Calculated properties

At the r²SCAN level, NaIrS2 (R3m, rhombohedral) shows a lowest q = 0 optical phonon frequency ν_opt (minus sign if imaginary) of 112.0 cm⁻¹, a one-third of the trace of the high-frequency dielectric tensor of 8.482 and an orientationally averaged refractive index in the long-wavelength limit of 2.912.